When a Re atom occupying a Si lattice site in α-Si3N4 (at the 6c position, 4 × N at ⟨d⟩ = 1.74 Å) is calculated with r2SCAN with HSE06 band edges (remark: spin-orbit coupling matters here, and is left out; less sure for a partly filled d or f shell; the host's gap may be too narrow), the (2+/+) thermodynamic transition level above the valence band edge is 0.73 eV, the (2+/+) thermodynamic transition level below the conduction band edge is 5.40 eV, the (+/0) thermodynamic transition level above the valence band edge is 2.61 eV, the (+/0) thermodynamic transition level below the conduction band edge is 3.52 eV, the (0/−) thermodynamic transition level above the valence band edge is 3.71 eV and the (0/−) thermodynamic transition level below the conduction band edge is 2.42 eV. We ran optB88-vdW//rev-vdW-DF2 on the conversion of adsorbed MoO2Cl2 and adsorbed hydrogen into adsorbed MoO2Cl and adsorbed HCl on Mo(110) (remark: the same calculation in rev-vdW-DF2 missed its lab check; probably too high; only an estimate, as no saddle converged) and found that its E_act vs. separately adsorbed reactants is 2.47 eV. We ran scalar-relativistic Hartree-Fock on a free pair of neutral silicon and potassium atoms (head-on impact, CM-frame energies, lowest electronic state obtained) (remark: not checked against measurements) and found that its distance of closest approach at 1000 eV is 0.4315 angstrom and its distance of closest approach at 3000 eV is 0.2678 angstrom. We ran RPBE//rev-vdW-DF2 on CH3N(C)CH2CH2N(CH3)CH3(ads) → CH3N(C)CH2CH2N(CH2)CH3(ads) + H(ads) on NiAl(110) with mixed Al/Ni termination (remark: not checked against measurements) and found that its reaction energy for separately adsorbed reactants and products is 0.76 eV. We ran HSE06 on r2SCAN+rVV10 geometries on a 4-layer stack of InSe in AbbA BaaB AbbA BaaB stacking (stacking sequence read from the bottom up, capital letters denote anions) (remark: not checked against measurements) and found that its computed band gap is 1.54 eV. We ran r2SCAN+rVV10 on MoF6 adsorbed on a full inhibitor layer of (dimethylamino)trimethylsilane (bound by SiMe3(NMe2) + H* → SiC3H9* + C2H7N; 2.7 per nm²), less one molecule per cell, on amorphous Al2O3 with 7.2 OH/nm² (supercell area of 1.11 nm²) (remark: one patch of a glass that a learned potential made; the slab has a lower form) and found that its nearest-neighbor distance from the molecule's F to surface H is 1.69 angstrom, its nearest-neighbor distance from the molecule's Mo to surface O is 2.14 angstrom, its z(Mo, precursor) − z(top heavy atom, undisturbed layer) is -1.4 angstrom and its net molecular charge in the adsorbed state (Bader partitioning) is -0.26 e. When a C atom (bonded to H and 2 C, and to Cu of the surface; one of 4 alike) of intact adsorbed CpH on clean Cu(111) surface (at a coverage of 1.14/nm²) is calculated with r2SCAN ΔSCF on r2SCAN+rVV10 geometries (remark: its lab check passed, but had no case like this), the BE(C 1s) relative to the Fermi edge with single-line experimental calibration is 284.03 eV. We ran ωB97M-V//r2SCAN+rVV10 on the reaction O-H* + AlMe2(OiPr) → O-AlMe(OiPr)* + CH4 (first ligand exchange) on α-cristobalite SiO2(101) with 4.9 single Si-OH groups per nm² (surface supercell of 1.63 nm²) (remark: r2SCAN+rVV10 missed its lab check on barriers) and found that its forward reaction barrier from the adsorbed state is 0.68 eV, its E_TS relative to separated reactants is -0.90 eV and its E_a,rev (from adsorbed products) is 2.40 eV. We ran ωB97X-D3(BJ) on gaseous InF2(NH2)⁺ (doublet, cation of: amidodifluoroindium) and found that its zero-point energy is 0.748 eV, its ω_min (harmonic) is 88 cm-1 and its maximum harmonic wavenumber ν̃_max is 3532 cm-1. When Fe on Zr's site in monoclinic ZrO2 (P21/c) (charge +1, spin 5/2, about C1 symmetry, nucleus: O with 1 Fe at 2.22 Å and 2 Zr at 2.25 to 2.28 Å, 2.22 Å from the atom with the most spin) is calculated with r2SCAN on HSE06 geometries, the eQV_zz/h at the ¹⁷O nucleus is -13.4 MHz and the net spin within the atom's Voronoi cell is 0.901 electrons. We ran DD-PBE0 on the nitrogen-on-oxygen substitutional defect in amorphous indium-gallium-zinc oxide (In:Ga:Zn molar ratio of 3:2:1) (O site, original bond lengths Ga–O 1.89 Å, Zn–O 1.94 Å, In–O 2.18 and 2.49 Å) (remark: a learned potential made the glass; not checked against measurements, and a related check on crystals missed; a single hole may be bound too weakly; one site in one model) and found that its (+/0) thermodynamic transition level below the conduction band edge is 1.35 eV, its (0/−) thermodynamic transition level below the conduction band edge is 1.30 eV, its (+/0) thermodynamic transition level above the valence band edge is 2.00 eV and its (0/−) thermodynamic transition level above the valence band edge is 2.06 eV. When the surface reaction Ta(CH3)3Cl2(ads) + AlH2(ads) → Ta(CH3)3Cl(ads) + AlH2Cl(ads) on Al-terminated Al3Ta(110) is calculated with rev-vdW-DF2 (remark: this method missed its lab check; an adsorbed state has a lower form, perhaps behind a barrier; the path may rise further; only an estimate, as no saddle converged), the E_act vs. separately adsorbed reactants is 0.10 eV.